Computed values

[ωB97X-D3(BJ)] gaseous GeCl3(dmp), name: trichloro(3-dimethylaminopropyl)germane: C-Ge-N angle = 74 degrees, smallest Cl-Ge-Cl angle = 101 degrees, largest Cl-Ge-Cl angle = 111 degrees, smallest Cl-Ge-N angle = 80 degrees, largest Cl-Ge-N angle = 176 degrees